| crystal | space group | method | result |
|---|---|---|---|
| Y2Sc3BN6 | P3m1 | PBEsol | E_form -1.34 eV atom⁻¹ |
| Rb4NiCr2O6 | C2/m | PBE+U | maximum local spin moment 2.870 μ_B |